{"formula": "Mo substituted on the Cu sublattice at the Al-terminated θ-CuAl2(001) ‖ O-terminated α-quartz SiO2(0001) coincidence interface", "case": "one solute atom per 1.08 nm², matched at 3:5 surface cells, rotated by 15°, SiO2 strained by 3.5% and -0.4%", "xc": "r2SCAN", "remark": "not checked against measurements; an idealized interface, with no sites tried inside the SiO2; the partner has distorted; the conductor would break within itself first; the fracture surfaces are metastable; the bare oxygen-rich face may have a lower form", "E_seg^FS, substitutional solute from bulk CuAl2 to the CuAl2 fracture surface (negative = bound) [eV]": -0.52}